Computed values

Formula; Space group; System; Functional; Remark; Result; experimental value
A15 Nb3Si; Pm-3n; Cr substituting for Si, 1 in 8; HSE; -; substitutional energy 2.76 eV; -
M-type GdTaO4(110) surface; #15; thickness t = 4.8 Å; r²SCAN; -; largest local spin magnetic moment μ_spin 6.879 Bohr magnetons; -
V4Mo; #166; -; PET-MAD-S 1.6 (machine-learned potential); -; bulk modulus 155 GPa; -
Ta2Sn(001) surface; #139; thickness t = 9.0 Å; HSE; doubtful: it includes the strain energy of another functional's geometry; γ_surf 3.69 J/m^2; -
α-B; R-3m; (10-11) surface, 4.0 Å film; HISS; -; calculated VBM–CBM gap 0.33 eV; bulk B (β-rhombohedral, R-3m): band gap 1.5 eV (approximate)
Al4CN2O; I-42m; P substituting for C, 1 in 5; r²SCAN; doubtful; "net spin magnetization integrated over the cell 0.481 Bohr magnetons; largest local spin magnetic moment μ_spin 0.005 Bohr magnetons"; -
TiFeH; #51; -; r2SCAN+rVV10; doubtful: the cells may be in different spin or electronic states, so their differences needn't come from the stated change; N(E) within ~0.4 eV of EF 0.536 states/eV per atom; -
Sr2MnTe2F2; #115; bismuth incorporated on the manganese sublattice (BiMn), on 1 of 4 sublattice sites; r²SCAN; -; "lattice constant a 4.289 angstrom; cell parameter along the c axis 9.707 angstrom; average bond length at the dopant site (4 nearest neighbors) 3.020 angstrom; lattice volume change on a per-atom basis 3.723 %"; -
Rb2NaHgF6; #225; silver incorporated on the mercury sublattice (AgHg), on 1 of 4 sublattice sites; HSE; doubtful: it includes the strain energy of another functional's geometry; substitutional energy 0.24 eV; -
Mg2VRh5B2; P4/mbm; Fe substituting for V, 1 in 4; GGA-PBEsol; -; "N(E) within ~0.4 eV of EF 0.383 states/eV per atom; spin polarization ratio near the Fermi energy 2.45 %; net spin magnetization integrated over the cell 4.498 Bohr magnetons; largest local spin magnetic moment μ_spin 3.045 Bohr magnetons"; -
ZrSe2; #194; antimony incorporated on the selenium sublattice (SbSe) (site 2 of 2), on 1 of 24 sublattice sites; r2SCAN+D3(BJ)-ATM; -; "calculated largest Eg near the Fermi energy 0.575 eV; calculated occupied-unoccupied gap 0.000 eV"; undoped ZrSe2 (1T, P-3m1): band gap 1.1 eV
InAuCuBi; #156; -; r2SCAN+SOC; -; "N(E) within ~0.2 eV of EF 0.336 states/eV per atom; average band velocity magnitude at EF 8.939 10⁵ m/s"; -
Np2Rh2In; P4/mbm; (100) surface, 3.7 Å film; HSE; -; work function Φ 2.93 eV; -
Ca2PtSi; #160; aluminum incorporated on the platinum sublattice (AlPt), on 1 of 7 sublattice sites; BEEF-vdW; doubtful: it includes the strain energy of another functional's geometry; substitutional energy 1.60 eV; -
CaPdAgSi2(100) surface; #119; thickness t = 8.4 Å; rMS-RPBEl; -; work function Φ 3.78 eV; -
SrCaGa4; F-43m; -; GGA-PBEsol; -; bulk modulus 51 GPa; -
Y6IrRhO14; #5; -; r²SCAN; -; N(E) within ~0.4 eV of EF 0.572 states/eV per atom; -
BaSrAg2Au2Sn2Se8; #3; -; PBE0; doubtful: it includes the strain energy of another functional's geometry; formation energy referenced to the C2 phases of BaAgAuSnSe4 and SrAgAuSnSe4 1.233 meV per atom; -
CsLaTe2; #194; -; B3PW91; -; "calculated largest Eg near the Fermi energy 2.749 eV; calculated occupied-unoccupied gap 2.749 eV"; -
PbSnTe2; #123; -; r²SCAN; -; "lattice constant a 4.565 angstrom; cell parameter along the c axis 6.456 angstrom; ρ 7.172 g/cm3; mean nearest-neighbour distance 3.228 angstrom; avg. distance from Te to its 6 NNs 3.228 angstrom"; -
Ti2GeO6; P42/mnm; (001) surface, 13.2 Å film; rigid-ion Morse (force field); -; γ_surf 2.38 J/m^2; -
IrCo2Ni2Al5; P4mm; -; GGA-PBEsol; -; heat of formation -0.69 eV/atom; -
Sr3Ca3As4P2; #189; -; r²SCAN; -; electron band mass 0.23 m_0; -
Y3NiGa3Si2(10-10) surface; #189; thickness t = 17.6 Å; MS-B86bl; -; work function Φ 2.86 eV; -